DFT results

ZrN(100), starting from the clean surface, with 1.2 N per nm² each exchanged for 3 Cl, reaction N(surface) + 3 HCl(g) → 3 Cl(surface) + NH3(g), 0.84 nm² cell; r²SCAN+rVV10 (remark: not checked against measurements); average ΔE of reaction over the coverage range from zero to the present coverage: -4.92 eV
S adsorbed on clean Ag(111), coverage 1.2 nm⁻², reaction H2S(g) → S(surface) + H2(g), 0.86 nm² cell; rev-vdW-DF2//r²SCAN+rVV10 (remark: r2SCAN+rVV10 missed its lab check); average ΔE of reaction over the coverage range from zero to the present coverage: -0.49 eV